DFT results

SiO₂ (amorphous, surface OH: 4.1 nm⁻²), band of the O-H stretch of hydrogen-bonded OH bonded to Si (the lower in wavenumber of 2 such; one mode per cell) at the reacting site before the step O-H* + SiMe3(NEt2) → O-SiMe2(NEt2)* + CH4, A_cell = 1.5 nm²; rev-vdW-DF2 (remark: not checked against measurements; one small patch, and a learned potential made the glass); IR band intensity per simulation cell (electric field along the surface normal): 0.0 km/mol